First-principles data

We ran r2SCAN+rVV10 on orthorhombic NbO2I [Pnma, #62] and found that its principal EFG component V_zz at the Nb site is -14.1 ×10²¹ V/m², its electric field gradient asymmetry η at the niobium nucleus is 0.93, its Nb NQCC (absolute value) is 109 MHz, its highest Nb NQR frequency is 16.8 MHz, its principal EFG component V_zz at the I site is -37.9 ×10²¹ V/m² and its electric field gradient asymmetry η at the iodine nucleus is 0.08.

When C8H6CrO4 [P-1] is calculated with r2SCAN+rVV10, the principal EFG component V_zz at the Cr site is -4.11 ×10²¹ V/m², the electric field gradient asymmetry η at the chromium nucleus is 0.83, the Cr NQCC (absolute value) is 14.9 MHz and the highest Cr NQR frequency is 8.28 MHz.

When tetragonal ScMgZrTi [P4mm, #99] is calculated with DFT (r2SCAN), the principal EFG component V_zz at the Sc site is -1.24 ×10²¹ V/m², the electric field gradient asymmetry η at the scandium nucleus is 0.00, the Sc NQCC (absolute value) is 6.58 MHz, the highest Sc NQR frequency is 1.41 MHz, the principal EFG component V_zz at the Mg site is -1.23 ×10²¹ V/m² and the electric field gradient asymmetry η at the magnesium nucleus is 0.00.

We ran r2SCAN+rVV10 on monoclinic C2H6GaI3Se [P21/c, #14] and found that its principal EFG component V_zz at the Ga site is 2.09 ×10²¹ V/m², its electric field gradient asymmetry η at the gallium nucleus is 0.16, its Ga NQCC (absolute value) is 8.64 MHz, its highest Ga NQR frequency is 4.34 MHz, its principal EFG component V_zz at the Se site is -31.5 ×10²¹ V/m² and its electric field gradient asymmetry η at the selenium nucleus is 0.72.

When trigonal ordered Rb0.5K0.5PbSb [P3m1, #156] is calculated with r2SCAN+rVV10, the principal EFG component V_zz at the Rb site is -1.92 ×10²¹ V/m², the electric field gradient asymmetry η at the rubidium nucleus is 0.00, the Rb NQCC (absolute value) is 6.18 MHz, the highest Rb NQR frequency is 3.09 MHz, the principal EFG component V_zz at the K site is -0.37 ×10²¹ V/m² and the electric field gradient asymmetry η at the potassium nucleus is 0.00.

We ran DFT (r2SCAN) on monoclinic AlB12C2 [Cm, #8] and found that its principal EFG component V_zz at the Al site is 4.81 ×10²¹ V/m², its electric field gradient asymmetry η at the aluminum nucleus is 0.34, its Al NQCC (absolute value) is 17.1 MHz and its highest Al NQR frequency is 5.00 MHz.

When ScZrTi2N4 [P2/m] is calculated with DFT (r2SCAN), the principal EFG component V_zz at the Sc site is -0.39 ×10²¹ V/m², the electric field gradient asymmetry η at the scandium nucleus is 0.36, the Sc NQCC (absolute value) is 2.06 MHz, the highest Sc NQR frequency is 0.435 MHz, the principal EFG component V_zz at the Zr site is 0.80 ×10²¹ V/m² and the electric field gradient asymmetry η at the zirconium nucleus is 0.68.

When tetragonal Ti2Cu [I4/mmm, #139] is calculated with DFT (r2SCAN), the principal EFG component V_zz at the Ti site is -0.16 ×10²¹ V/m², the electric field gradient asymmetry η at the titanium nucleus is 0.00, the Ti NQCC (absolute value) is 0.984 MHz, the highest Ti NQR frequency is 0.211 MHz, the principal EFG component V_zz at the Cu site is -3.98 ×10²¹ V/m² and the electric field gradient asymmetry η at the copper nucleus is 0.00.

When orthorhombic Tl2SrUF8 [Pmmm, #47] is calculated with r2SCAN+U, the principal EFG component V_zz at the Tl site is 9.23 ×10²¹ V/m², the electric field gradient asymmetry η at the thallium nucleus is 0.97, the principal EFG component V_zz at the Sr site is -5.46 ×10²¹ V/m², the electric field gradient asymmetry η at the strontium nucleus is 0.57, the Sr NQCC (absolute value) is 40.3 MHz and the highest Sr NQR frequency is 6.53 MHz.

We ran DFT (r2SCAN) on orthorhombic K2HI2O6Cl [Pca21, #29] and found that its principal EFG component V_zz at the H site is 2.77 ×10²¹ V/m², its electric field gradient asymmetry η at the hydrogen nucleus is 0.12, its H NQCC (absolute value) is 0.192 MHz, its highest H NQR frequency is 0.149 MHz, its principal EFG component V_zz at the Cl site is 5.77 ×10²¹ V/m² and its electric field gradient asymmetry η at the chlorine nucleus is 0.14.

We ran DFT (r2SCAN) on tetragonal ordered Cd0.5Zn0.5SiP2 [I-4, #82] and found that its principal EFG component V_zz at the P site is -5.25 ×10²¹ V/m² and its electric field gradient asymmetry η at the phosphorus nucleus is 0.88.

When trigonal NaTlBaCl6 [P312, #149] is calculated with r2SCAN+rVV10, the principal EFG component V_zz at the Na site is 0.116 ×10²¹ V/m², the electric field gradient asymmetry η at the sodium nucleus is 0.00, the Na NQCC (absolute value) is 0.292 MHz, the highest Na NQR frequency is 0.146 MHz, the principal EFG component V_zz at the Tl site is -0.69 ×10²¹ V/m² and the electric field gradient asymmetry η at the thallium nucleus is 0.00.